First-principles data

formula & system & theory & remark & reaction energy (each species adsorbed separately) [eV] \\
\hline
bond scission of adsorbed BCl$_{3}$ that gives BCl$_{2}$* and Cl* on ruthenium (0001) & - & RPBE//rev-vdW-DF2 & not checked against measurements & -0.89 \\
H-H bond scission in adsorbed H$_{2}$ to give 2 H* on Mo(110) precovered by 8.0 H nm⁻² & supercell area of 1.12 nm² & RPBE//rev-vdW-DF2 & not checked against measurements; it may split as it lands & -0.92 \\